Computed values

Formula, Symmetry, Case, Theory, Remark, Activation energy for CO2 dissociation from the gas phase (this run's DFT functional) [eV], CO2 dissociation barrier relative to the adsorbed molecule at the DFT level used [eV], CO2 dissociation TS energy (functional used in this trial) [eV], "E_ads(dissociated CO2, adjacent fragments, this run's functional) [eV]"
PdBiS, P2_13, (100) surface, r²SCAN+rVV10, "on (100), C next to Pd, O to S", 2.063, 2.35, 2.04, 1.84